First-principles data

intermetallic TaNbNi (No. 46) | DFT-r2SCAN | resistivity at 300 K 52.9 μΩ cm
intermetallic TiV2 (No. 139) | DFT-PBEsol (remark: doubtful) | resistivity at 300 K 50.9 μΩ cm
intermetallic Cu3Al5 (No. 42) | DFT-PBEsol | resistivity at 300 K 6.5 μΩ cm
L11 PdAg (No. 166) | DFT-r2SCAN | resistivity at 300 K 2.9 μΩ cm
L12 Pt3Cu | DFT-PBEsol | resistivity at 300 K 7.9 μΩ cm
intermetallic LaZn3Ga (No. 107) | DFT-r2SCAN | resistivity at 300 K 16.9 μΩ cm
intermetallic LiAgCu (No. 156), same cell size and shape as PdAgCu | DFT-PBEsol | resistivity at 300 K 6.8 μΩ cm
intermetallic IrCuSn4 (No. 123) | DFT-r2SCAN | resistivity at 300 K 17.9 μΩ cm
ScHf2N2 (scandium hafnium nitride) (No. 71) | DFT-r2SCAN | resistivity at 300 K 34.5 μΩ cm
intermetallic SrNbIr2Al (No. 119) | DFT-PBEsol | resistivity at 300 K 57.0 μΩ cm
YNi4Si (Cmmm) | DFT-PBEsol | resistivity at 300 K 14.5 μΩ cm
Ta2GeSi3 (No. 5) | DFT-r2SCAN | resistivity at 300 K 26.4 μΩ cm [observed: TaGe0.5Si1.5 (alloy, P6222): resistivity = 73 μΩ cm (298 K)]